Computed values

MgPtIn in I4mm, (100) surface, 13.9 Å film by PET-OMat-S (machine-learned potential) => surface energy 1.1 J/m²